## gaseous AlOBr, name: bromooxoaluminium
ωB97M-V without VV10//ωB97X-D3(BJ) results
dipole moment: 4.58 D

## gaseous Re(O)H, name: hydridooxorhenium
ωB97M-V without VV10//ωB97X-D3(BJ) results
remark: a ground state's spin is unsure
dipole moment: 2.29 D